Simulation summary

## indium metal (R-3m, no. 166)
DFT (LDA) results
remark: doubtful
average nearest-neighbour interatomic distance: 3.043 Å
c-axis length: 6.667 Å
avg. NN distance at the In site (6 neighbors): 3.043 Å

## Zn2CdS3 (R3, no. 146), +2% (0001) biaxial strain, out-of-plane dimension fixed
DFT-PBE results
average nearest-neighbour interatomic distance: 2.418 Å
min. Zn–1NN distance: 2.368 Å
distance from Zn to its farthest first-shell neighbor: 2.457 Å

## InGa2N3 (P-3m1, no. 164), keeping the Sc2InN3 lattice
DFT-PBEsol results
average nearest-neighbour interatomic distance: 2.242 Å
avg. NN distance at the Ga site (6 neighbors): 2.225 Å

## SnGeSSe3 (Pm, no. 6), +2.4% (001) biaxial strain, out-of-plane dimension fixed
PBE+D3(BJ) results
average nearest-neighbour interatomic distance: 2.610 Å
min. Ge–1NN distance: 2.495 Å
distance from Ge to its farthest first-shell neighbor: 2.656 Å